Calculated properties

Calculations on an O atom (bonded to 1 In and 3 Zn; to 2 In and 2 Zn without the defect; 2.75 Å from the defect) at interstitial H (charge -1; as a hydroxyl; nearest metals Zn at 2.2 Å, Zn at 2.4 Å, In at 2.5 Å, Zn at 2.7 Å and In at 2.7 Å) in amorphous InGaZnO_x (In/Ga/Zn molar ratio 5/1/6) with LAK on r²SCAN geometries (remark: such values missed their lab check; a learned potential made the glass; it may ionize in a larger cell; metals trap two of the electrons, and in HSE06 such forms are almost never as stable as charge +1) yield a quadrupole coupling C_Q of ¹⁷O of 1.86 MHz. With LAK on r²SCAN geometries, we obtain for an O atom (bonded to 3 Ga; 2.47 Å from the defect) at interstitial H (charge -1; as a hydroxyl; nearest metals Ga at 2.4 Å, Ga at 2.4 Å, Ga at 2.6 Å, Ga at 2.6 Å and Ga at 2.6 Å) in amorphous Ga2O3 (remark: such values missed their lab check; a learned potential made the glass; metals trap two of the electrons; includes a lasting rearrangement of the glass) a quadrupole coupling C_Q of ¹⁷O of 6.05 MHz. With HSE06 on r²SCAN geometries, we obtain for an O atom (bonded to 2 In and 1 Ga; 2.99 Å from the defect) at an O vacancy holding one H (charge +1; as H on metal; the missing O was bonded to 1 In and 2 Ga; nearest metals Ga at 1.6 Å, Ga at 2.8 Å, In at 2.8 Å, In at 2.9 Å and Zn at 3.2 Å) in amorphous InGaZnO_x (In/Ga/Zn molar ratio 1/2/1) (remark: such values missed their lab check; a learned potential made the glass) a quadrupole coupling C_Q of ¹⁷O of 3.54 MHz. Calculations on an O atom (bonded to 3 Ga; 3.55 Å from the defect) at interstitial H (charge +1; as a hydroxyl; nearest metals Ga at 2.4 Å, Ga at 2.4 Å, Ga at 2.5 Å, Ga at 2.9 Å and Zn at 3.1 Å) in amorphous Ga-Zn-O with Ga:Zn = 5:1 with HSE06 on r²SCAN geometries (remark: such values missed their lab check; a learned potential made the glass) yield a quadrupole coupling C_Q of ¹⁷O of 4.97 MHz. Calculations on an O atom (bonded to 3 Ga at 1.85 to 1.96 Å) in amorphous InGaZnO_x (In/Ga/Zn molar ratio 1/4/1) (melt-quench model no. 4, without defects) with DFT (r2SCAN) (remark: such values missed their lab check; a learned potential made the glass) yield a quadrupole coupling C_Q of ¹⁷O of 5.30 MHz and a field-gradient asymmetry η of 0.22. With HSE06 on r²SCAN geometries, we obtain for an O atom (bonded to 1 In and 2 Ga; 2.50 Å from the defect) at interstitial H (charge -1; as H on metal; nearest metals Ga at 1.7 Å, In at 2.2 Å, In at 2.8 Å, Ga at 2.9 Å and Ga at 3.1 Å) in amorphous In-Ga-O with In:Ga = 2:1 (remark: such values missed their lab check; a learned potential made the glass; the structure isn't a minimum in HSE06; usually not the lowest form at this charge) a quadrupole coupling C_Q of ¹⁷O of 4.48 MHz. Calculations on an O atom (bonded to 1 In, 1 Ga and 2 Zn; 3.62 Å from the defect) at interstitial H (charge +1; as a hydroxyl; nearest metals Ga at 2.4 Å, Ga at 2.5 Å, Zn at 2.6 Å, Zn at 2.7 Å and Ga at 2.9 Å) in amorphous InGaZnO_x (In/Ga/Zn molar ratio 1/3/6) with HSE06 on r²SCAN geometries (remark: such values missed their lab check; a learned potential made the glass) yield a quadrupole coupling C_Q of ¹⁷O of 3.00 MHz. With HSE06 on r²SCAN geometries, we obtain for an O atom (bonded to 3 Ga; 2.37 Å from the defect) at an O vacancy (charge +2; the missing O was bonded to 3 Ga; nearest metals Ga at 1.8 Å, Ga at 2.0 Å, Ga at 2.3 Å, Ga at 2.5 Å and Ga at 3.2 Å) in amorphous In-Ga-O with In:Ga = 1:5 (remark: such values missed their lab check; a learned potential made the glass; includes a lasting rearrangement of the glass) a quadrupole coupling C_Q of ¹⁷O of 4.84 MHz. With HSE06 on r²SCAN geometries, we obtain for an O atom (bonded to 1 Ga and 2 Zn; 3.02 Å from the defect) at an O vacancy (charge +2; the missing O was bonded to 2 In and 1 Ga; nearest metals Ga at 2.0 Å, In at 2.4 Å, In at 2.4 Å, Zn at 3.1 Å and Ga at 3.3 Å) in amorphous In-Ga-Zn oxide (In:Ga:Zn = 2:1:2) (remark: such values missed their lab check; a learned potential made the glass) a quadrupole coupling C_Q of ¹⁷O of 1.70 MHz. With LAK on r²SCAN geometries, we obtain for an O atom (bonded to 4 In; 2.45 Å from the defect) at an O vacancy (charge +2; the missing O was bonded to 3 In and 1 Zn; nearest metals Zn at 2.1 Å, In at 2.4 Å, In at 2.5 Å, In at 2.6 Å and In at 3.1 Å) in amorphous In-Zn-O with In:Zn = 5:1 (remark: such values missed their lab check; a learned potential made the glass) a quadrupole coupling C_Q of ¹⁷O of -0.87 MHz. With HSE06 on r²SCAN geometries, we obtain for an O atom (bonded to 4 In; 3.09 Å from the defect) at an O vacancy with one H 3.8 Å away (charge -1; as H on metal; the missing O was bonded to 3 In; the metals nearest to the vacant site are In at 1.8 Å, In at 1.9 Å, In at 2.2 Å, In at 3.5 Å and In at 3.5 Å) in amorphous In2O3 (remark: such values missed their lab check; a learned potential made the glass; it may ionize in a larger cell; metals trap two of the electrons, and in HSE06 such forms are almost never as stable as charge +1) a quadrupole coupling C_Q of ¹⁷O of -2.17 MHz. Calculations on an O atom (bonded to 2 Ga and 1 Zn; 2.68 Å from the defect) at interstitial H (charge -1; as H on metal; nearest metals Ga at 1.6 Å, Zn at 2.1 Å, Ga at 2.9 Å, Zn at 3.0 Å and Zn at 3.3 Å) in amorphous Ga-Zn-O with Ga:Zn = 1:1 with LAK on r²SCAN geometries (remark: such values missed their lab check; a learned potential made the glass; usually not the lowest form at this charge) yield a quadrupole coupling C_Q of ¹⁷O of 5.98 MHz. Calculations on an O atom (bonded to 1 In, 2 Ga and 1 Zn at 1.88 to 2.33 Å) in amorphous In-Ga-Zn oxide (In:Ga:Zn = 2:3:1) (defect-free, quenched sample 6) with DFT (r2SCAN) (remark: such values missed their lab check; a learned potential made the glass) yield a quadrupole coupling C_Q of ¹⁷O of 4.02 MHz and a field-gradient asymmetry η of 0.58. Calculations on an O atom (bonded to 3 In and 1 Zn; 3.06 Å from the defect) at an O vacancy holding two H (charge +2; as one H on metal and a hydroxyl; the missing O was bonded to 2 In and 2 Zn; nearest metals In at 2.1 Å, Zn at 2.1 Å, Zn at 2.4 Å, In at 2.8 Å and Zn at 3.0 Å) in amorphous In-Zn oxide (In:Zn = 1:2) with DFT (r2SCAN) (remark: such values missed their lab check; a learned potential made the glass) yield a quadrupole coupling C_Q of ¹⁷O of -2.15 MHz and a field-gradient asymmetry η of 0.60. With HSE06 on r²SCAN geometries, we obtain for an O atom (bonded to 3 Ga and 1 Zn; 2.68 Å from the defect) at interstitial H (charge -1; as H on metal; nearest metals In at 1.8 Å, Ga at 2.0 Å, Zn at 2.0 Å, Ga at 2.8 Å and Ga at 3.1 Å) in amorphous InGaZnO_x (In/Ga/Zn molar ratio 3/2/1) (remark: such values missed their lab check; a learned potential made the glass; usually not the lowest form at this charge) a quadrupole coupling C_Q of ¹⁷O of -1.97 MHz. With HSE06 on r²SCAN geometries, we obtain for an O atom (bonded to 4 Zn; 3.03 Å from the defect) at an O vacancy (charge +2; the missing O was bonded to 1 In and 3 Zn; nearest metals Zn at 2.2 Å, In at 2.3 Å, Zn at 2.3 Å, Zn at 2.5 Å and Zn at 3.3 Å) in amorphous In-Zn-O with In:Zn = 1:5 (remark: such values missed their lab check; a learned potential made the glass; the sign means little, as η is near 1) a quadrupole coupling C_Q of ¹⁷O of 1.89 MHz. Calculations on an O atom (bonded to 1 Ga and 3 Zn; 3.20 Å from the defect) at interstitial H (charge -1; as H on metal; nearest metals Zn at 1.6 Å, Zn at 1.7 Å, Ga at 2.7 Å, Zn at 3.0 Å and Ga at 3.5 Å) in amorphous Ga-Zn oxide (Ga:Zn = 1:2) with LAK on r²SCAN geometries (remark: such values missed their lab check; a learned potential made the glass; usually not the lowest form at this charge; includes a lasting rearrangement of the glass) yield a quadrupole coupling C_Q of ¹⁷O of 2.55 MHz. With HSE06 on r²SCAN geometries, we obtain for an O atom (bonded to 2 In and 1 Ga; 3.43 Å from the defect) at an O vacancy with one H 4.1 Å away (charge -1; as H on metal; the missing O was bonded to 2 Ga and 1 Zn; the metals nearest to the vacant site are In at 2.0 Å, In at 2.1 Å, In at 2.4 Å, Ga at 2.8 Å and Ga at 3.5 Å) in amorphous InGaZnO4 (remark: such values missed their lab check; a learned potential made the glass; it may ionize in a larger cell; metals trap two of the electrons, and in HSE06 such forms are almost never as stable as charge +1) a quadrupole coupling C_Q of ¹⁷O of 5.75 MHz. Calculations on an O atom (bonded to 3 In; to 3 In and 1 Zn without the defect; 3.95 Å from the defect) at interstitial H (charge -1; as a hydroxyl; nearest metals Zn at 2.3 Å, Zn at 2.4 Å, Zn at 2.4 Å, In at 2.7 Å and Zn at 2.8 Å) in amorphous In-Zn-O with In:Zn = 1:3 with DFT (r2SCAN) (remark: such values missed their lab check; a learned potential made the glass; it may ionize in a larger cell; metals trap two of the electrons, and in HSE06 such forms are almost never as stable as charge +1; includes a lasting rearrangement of the glass) yield a quadrupole coupling C_Q of ¹⁷O of -2.86 MHz and a field-gradient asymmetry η of 0.65. With DFT (r2SCAN), we obtain for an O atom (bonded to 3 Ga; 2.86 Å from the defect) at an O vacancy (charge 0; the missing O was bonded to 1 Ga and 3 Zn; nearest metals Ga at 1.6 Å, Zn at 1.7 Å, Zn at 2.6 Å, Zn at 2.8 Å and Ga at 3.2 Å) in amorphous Ga-Zn-O with Ga:Zn = 1:5 (remark: such values missed their lab check; a learned potential made the glass) a quadrupole coupling C_Q of ¹⁷O of 5.52 MHz and a field-gradient asymmetry η of 0.47. With HSE06 on r²SCAN geometries, we obtain for an O atom (bonded to 2 Ga and 1 Zn at 1.84 to 1.95 Å) in amorphous In-Ga-Zn oxide (In:Ga:Zn = 1:1:2) (defect-free, quenched sample 7) (remark: such values missed their lab check; a learned potential made the glass) a quadrupole coupling C_Q of ¹⁷O of 4.87 MHz. With LAK on r²SCAN geometries, we obtain for an O atom (bonded to 1 Ga and 3 Zn; 3.98 Å from the defect) at interstitial H (charge -1; as a hydroxyl; nearest metals Ga at 2.4 Å, Ga at 2.6 Å, Ga at 2.6 Å, Zn at 2.7 Å and Zn at 2.8 Å) in amorphous InGaZnO_x (In/Ga/Zn molar ratio 1/1/4) (remark: such values missed their lab check; a learned potential made the glass; it may ionize in a larger cell; metals trap two of the electrons, and in HSE06 such forms are almost never as stable as charge +1; includes a lasting rearrangement of the glass) a quadrupole coupling C_Q of ¹⁷O of 2.24 MHz. Calculations on an O atom (bonded to 2 In and 1 Ga; 2.54 Å from the defect) at an O vacancy (charge +2; the missing O was bonded to 3 In; nearest metals In at 2.7 Å, In at 2.7 Å, Ga at 2.8 Å, In at 2.9 Å and In at 3.2 Å) in amorphous In-Ga oxide (In:Ga = 1:1) with LAK on r²SCAN geometries (remark: such values missed their lab check; a learned potential made the glass) yield a quadrupole coupling C_Q of ¹⁷O of 4.74 MHz. With DFT (r2SCAN), we obtain for an O atom (bonded to 2 In and 2 Zn; 3.42 Å from the defect) at an O vacancy (charge 0; the missing O was bonded to 1 In, 1 Ga and 1 Zn; nearest metals Ga at 1.4 Å, Zn at 1.6 Å, In at 2.1 Å, Zn at 3.3 Å and Zn at 3.4 Å) in amorphous InGaZnO_x (In/Ga/Zn molar ratio 5/1/3) (remark: such values missed their lab check; a learned potential made the glass) a quadrupole coupling C_Q of ¹⁷O of 3.98 MHz and a field-gradient asymmetry η of 0.29. With DFT (r2SCAN), we obtain for an O atom (bonded to 1 In and 3 Zn; 2.55 Å from the defect) at interstitial H (charge -1; as a hydroxyl; nearest metals In at 2.2 Å, Zn at 2.3 Å, Zn at 2.3 Å, Zn at 2.5 Å and Zn at 2.8 Å) in amorphous In-Zn oxide (In:Zn = 1:1) (remark: such values missed their lab check; a learned potential made the glass; it may ionize in a larger cell; metals trap two of the electrons, and in HSE06 such forms are almost never as stable as charge +1) a quadrupole coupling C_Q of ¹⁷O of 2.16 MHz and a field-gradient asymmetry η of 0.71. With DFT (r2SCAN), we obtain for an O atom (bonded to 3 In and 1 Ga; 2.73 Å from the defect) (the lower in coupling of 2 such) at an O vacancy (charge +2; the missing O was bonded to 4 In; nearest metals In at 2.2 Å, In at 2.6 Å, In at 2.7 Å, In at 3.1 Å and In at 3.6 Å) in amorphous InGaZnO_x (In/Ga/Zn molar ratio 3/1/1) (remark: such values missed their lab check; a learned potential made the glass) a quadrupole coupling C_Q of ¹⁷O of -2.73 MHz and a field-gradient asymmetry η of 0.73. With HSE06 on r²SCAN geometries, we obtain for an O atom (neighbours Ga at 1.84 Å (which has 3 O), Ga at 1.89 Å (4 O), Zn at 2.01 Å (4 O); 1.87 Å from the defect) at an O vacancy with one H 3.8 Å away (charge -1; as H on metal; the missing O was bonded to 3 Ga; the metals nearest to the vacant site are Ga at 1.4 Å, In at 2.1 Å, Zn at 2.4 Å, Ga at 3.3 Å and Ga at 3.4 Å) in amorphous InGaZnO_x (In/Ga/Zn molar ratio 1/3/2) (remark: such values missed their lab check; a learned potential made the glass; metals trap two of the electrons, and in HSE06 such forms are almost never as stable as charge +1; the sign means little, as η is near 1) a quadrupole coupling C_Q of ¹⁷O of 4.43 MHz and a field-gradient asymmetry η of 0.94. Calculations on an O atom (bonded to 1 In, 1 Ga and 2 Zn; to 1 In and 3 Zn without the defect; 2.79 Å from the defect) at interstitial H (charge +1; as a hydroxyl; nearest metals Ga at 2.3 Å, In at 2.7 Å, In at 2.7 Å, In at 2.9 Å and In at 2.9 Å) in amorphous InGaZnO_x (In/Ga/Zn molar ratio 3/1/2) with DFT (r2SCAN) (remark: such values missed their lab check; a learned potential made the glass; includes a lasting rearrangement of the glass; the sign means little, as η is near 1) yield a quadrupole coupling C_Q of ¹⁷O of -3.09 MHz and a field-gradient asymmetry η of 0.95. With HSE06 on r²SCAN geometries, we obtain for an O atom (bonded to 3 In at 2.09 to 2.18 Å) in amorphous InGaZnO_x (In/Ga/Zn molar ratio 10/1/1) (melt-quench model no. 6, without defects) (remark: such values missed their lab check; a learned potential made the glass) a quadrupole coupling C_Q of ¹⁷O of 2.67 MHz. Calculations on an O atom (bonded to 2 Ga and 1 Zn; to 1 In, 2 Ga and 1 Zn without the defect; 1.63 Å from the defect) at an O vacancy (charge +2; the missing O was bonded to 2 Ga and 1 Zn; nearest metals Ga at 1.8 Å, Zn at 1.9 Å, Ga at 2.7 Å, Ga at 2.7 Å and Ga at 3.4 Å) in amorphous InGaZnO_x (In/Ga/Zn molar ratio 2/1/1) with HSE06 on r²SCAN geometries (remark: such values missed their lab check; a learned potential made the glass) yield a quadrupole coupling C_Q of ¹⁷O of 5.07 MHz. With HSE06 on r²SCAN geometries, we obtain for an O atom (bonded to 2 In and 1 Zn; 2.90 Å from the defect) at interstitial H (charge -1; as a hydroxyl; nearest metals In at 2.4 Å, In at 2.5 Å, Zn at 2.6 Å, In at 2.7 Å and In at 2.8 Å) in amorphous In-Zn-O with In:Zn = 2:1 (remark: such values missed their lab check; a learned potential made the glass; it may ionize in a larger cell; metals trap two of the electrons, and in HSE06 such forms are almost never as stable as charge +1; includes a lasting rearrangement of the glass) a quadrupole coupling C_Q of ¹⁷O of 4.71 MHz. Calculations on an O atom (bonded to 1 In and 3 Zn at 1.90 to 2.19 Å) in amorphous InGaZnO_x (In/Ga/Zn molar ratio 2/1/3) (melt-quench model no. 7, without defects) with HSE06 on r²SCAN geometries (remark: such values missed their lab check; a learned potential made the glass) yield a quadrupole coupling C_Q of ¹⁷O of -2.55 MHz.